When gold replacing aluminum in YAl₃N₄ (Cm, monoclinic) (ordered compound, not a random alloy, Wyckoff site 2a, 4 × N at d_avg = 1.96 Å) is calculated with DD-RSH-CAM, the nearest-neighbour Au–N distance, charge state -2 is 2.10 angstrom, the displacement of Au from the lattice site in charge state -2 is 0.62 angstrom, the nearest-neighbour Au–N distance, charge state -4 is 2.12 angstrom and the displacement of Au from the lattice site in charge state -4 is 0.65 angstrom.